Simulation summary

We ran PBEsol on MnFePtPd (Imm2, orthorhombic) and found that its magnetization M is 0.00 μB/atom.